| Compound | Symmetry | Case | Theory | Calculated band gap Eg [eV] |
|---|---|---|---|---|
| MnSTe | No. 216 | in the unit cell of ReSTe | HISS | 0.4 |
| ZrPtPdZn | No. 44 | - | HSE06 | 0.0 |